Simulation summary

Q: What does rev-vdW-DF2 give for the dissociation step *Ru(CH3)Cl3 → *RuCl3 + *CH3 on the (110) facet of RuAl terminated by both Al and Ru?
A: The r(Ru···C) of the scissile bond in the transition structure is 2.80 angstrom, the magnitude of the imaginary frequency at the transition state in the rigid-slab approximation is 103 cm^-1, the total net Bader charge of the adsorbed species in the TS geometry is -1.53 e and the E_ZPE(TS) − E_ZPE(IS) is -0.05 eV.

Task: estimate the rev-vdW-DF2 result for the band of the bend of CH bonded to two C and Mo (mixed with the bend of CH bonded to two C and two Mo; the 3rd highest in wavenumber of 6 such; 2 modes per cell) at the reacting site after the step aniline → NHPh* + H* (aniline dissociates at a bond to H) on bare Mo(110) (1.1 nm² cell) (remark: not checked against measurements; the product may have lower forms).
Answer: per-cell infrared absorption intensity for light polarized normal to the surface 0.2 km/mol

Task: estimate the LAK ΔSCF on r2SCAN geometries result for the nearest metal to an H on metal at an O vacancy holding one H (charge -1; with two electrons trapped on metals) in amorphous 1:2:1 indium-gallium-zinc oxide (remark: not checked against measurements; a learned potential made the glass; some sites may ionize in a larger cell; some sites include a lasting rearrangement of the glass; most sites are probably less stable than at charge +1).
Answer: 1-sigma scatter of the Zn 2p core-electron binding energy shift (ΔCEBE) across 9 sites where the atom concerned is zinc 0.25 eV

Task: estimate the rev-vdW-DF2//r2SCAN+rVV10 result for the reaction H2O(g) + Cl* → OH* + HCl(g) (exchange with a surface group; the molecule's H atom bonds to the surface group's Cl atom, and the rest of the molecule stays on the surface) at a surface Ga atom on otherwise clean GaN(10-10) surface (H on an adjacent N, 1.32 nm² surface cell) (remark: not checked against measurements; no saddle was found).
Answer: surface reaction barrier from the adsorbed reactant, E_act 2.51 eV

Task: estimate the PBEsol ΔSCF on r2SCAN+rVV10 geometries result for a Cl atom (no bond to the surface; accepting 3 H bonds from O; one of 2 alike) of reacted SiH2Cl2 (split into SiH2 (on O) and 2 × Cl (with no bond to the surface)) on hydroxyl-covered MgO(111) bearing 13.1 bridge-bonded OH per nm² (adsorbed at a surface density of 1.09 × 10¹⁴ per cm²) (remark: its lab check passed, but had no case like this; other products may be lower).
Answer: binding energy E_b of the chlorine 2p3/2 level with respect to the vacuum level of the surface without adsorbates (calibrated to one measured line) 200.29 eV

Q: What does harmonic transition-state theory on RPBE//rev-vdW-DF2 give for the reaction Zr(CH3)CpCl2* + H* → ZrCpCl2* + CH4* on Al-terminated D023-ZrAl3(110)?
A: The log₁₀(k_1/s⁻¹), forward step, per site with θ = 1 for each adsorbed reactant, T = 200 °C is 4.7, the log₁₀(k_1/s⁻¹), forward step, per site with θ = 1 for each adsorbed reactant, T = 300 °C is 6.1, the log₁₀(k_1/s⁻¹), forward step, per site with θ = 1 for each adsorbed reactant, T = 400 °C is 7.1 and the log₁₀(k_−1/s⁻¹), reverse step, per site with θ = 1 for each reacting adsorbate, T = 300 °C is -5.3.

Task: estimate the HSE06 ΔSCF on r2SCAN+rVV10 geometries result for a Ti atom (bonded to 4 Cl, and to As of the surface) of intact adsorbed TiCl4 on clean GaAs(110) (adsorbed at a surface density of 0.74 × 10¹⁴ per cm²) (remark: its lab check passed, but had no case like this; its calibration, in a metal, may not carry over; less sure, as electrons probably drifted into a level that the hole pulls down; less sure for a transition metal in a compound).
Answer: binding energy E_b of the titanium 2p3/2 level with respect to the vacuum level of the surface without adsorbates (calibrated to one measured line) 461.17 eV

Task: estimate the r2SCAN+rVV10 result for the reaction Al-O + HCl → Al-Cl + H-O of one molecule with one Al-O bond in Zr2Al2O7 glass (at one 1.85 Å bond picked for a low transition state, with the attacked Al bonded to 5 O, and the leaving O to 1 Al and 3 Zr at angles of 91°, 101° and 110° to the bond, in the product) (remark: a learned potential made the glass; other bonds change too; the molecule falls apart with no barrier; the attacked bond doesn't fully break).
Answer: distance between the attacked Al and the leaving O 1.95 angstrom, distance from the molecule-derived Cl to the attacked Al site 2.63 angstrom, distance between the Cl of the molecule and the transferred H 2.01 angstrom and d(O_leaving–H_transferred) 0.99 angstrom

Q: What does PBE0-D3(BJ)/SMD//B3LYP-D4 give for the aqueous cleavage of the Si-Si bond of Si(OSiH3)(SiH3)2-SiH3 (a cluster model of silicon under its native oxide) by OH⁻ (3 further explicit waters, etchant at 1 mol/L, associative path) (remark: this method missed its lab check)?
A: The Gibbs energy of activation for TS1 measured from the separated reactants (Si-O formation and H transfer, 25 °C) is 36.2 kJ/mol and the free energy of the second transition state (Si–Si bond breaking) with respect to the isolated reactants at 25 °C is 32.5 kJ/mol.

Task: estimate the LAK on r2SCAN geometries result for an In atom (bonded to 6 O; to 5 O without the defect; 3.75 Å from the defect) at interstitial H (charge -1; as H on metal; nearest metals Zn at 1.6 Å, Ga at 1.8 Å, Zn at 2.9 Å, Ga at 3.0 Å and Ga at 3.3 Å) in amorphous In-Ga-Zn oxide (In:Ga:Zn = 1:1:2) (remark: such values missed their lab check, which had only other elements; a learned potential made the glass; usually not the lowest form at this charge; includes a lasting rearrangement of the glass).
Answer: C_Q(¹¹⁵In) 109 MHz

Q: What does r2SCAN give for an O dangling bond (backed by one Si) with F in place of the O near the interface of SiO2 on Si(001) (model 2) (3.8 angstroms inside the SiO2 (amorphous) from interface 2) (remark: one site in one model; shallow levels aren't counted)?
A: The single stable charge state over the full range of E_F in the Si gap is 0.00 e.

Task: estimate the r2SCAN result for ZnO (P63mc) with Mo on 1.39% of the Zn sites (5.9×10²⁰ cm⁻³) (periodic array of neutral dopants, at the undoped r2SCAN lattice, site symmetry 3m, no spin-orbit coupling) (remark: not checked against measurements).
Answer: folding-corrected band slope dE/dk at the Fermi surface relative to the undoped band's 0.98, Bloch character of the unfolded band at the Fermi energy 97 %, Mo-projected weight of the band at E_F 0.8 % and projected weight of the undoped band on the atom to be replaced, at the Fermi surface 0.6 %